{"compound": "YAlO3", "space_group": "R-3, rhombohedral", "method": "PBEsol", "static dielectric constant": 15.4, "experiment": "YAlO3 (Pnma): static permittivity 15.7 (at 10 GHz)"}
{"compound": "GaAlMg3O6", "space_group": "R3m, rhombohedral", "method": "r²SCAN", "static dielectric constant": 11.2}
{"compound": "Cd3Be2STe4", "space_group": "Imm2, orthorhombic", "method": "r²SCAN", "static dielectric constant": 10.5}
{"compound": "BaYF5", "space_group": "P4/mmm", "system": "-1.5% biaxial strain in the (001) plane", "method": "PBEsol", "static dielectric constant": 12.3}